First-principles data

[HSE06 hybrid DFT] Ag2Pb2Te2Se in R-3m: calculated direct band gap = 1.08 eV
[Boltzmann equation in the hybrid HSE06] 3C-silicon carbide, temperature: 300: direction-averaged lattice thermal conductivity κ_lat at 300 K from the HSE06 phonon BTE = 529.98 W/m·K, smallest eigenvalue of κ_lat (HSE06, phonon BTE, T = 300 K) = 529.98 W/m·K, highest-to-lowest directional ratio of lattice thermal conductivity κ_l at 300 K obtained by solving the BTE with HSE06 = 1.00, phonon ⟨Γ/ω⟩ at 300 K (HSE06, BTE) = 0.12 %, fractional contribution of the wave-like channel to κ_ph at T = 300 K (BTE, HSE06 force constants) = 0.62 % [experiment: thermal conductivity 5 W/(cm K) (β (cubic, 3C))]
[r2SCAN+D4] Y3C2Cl2 in R-3m, rhombohedral: magnetic moment per atom = 0.00 μB per atom
[r2SCAN meta-GGA] Ag3IO6 in C2/m, monoclinic, (31-1) facet: surface energy γ = 0.63 J/m²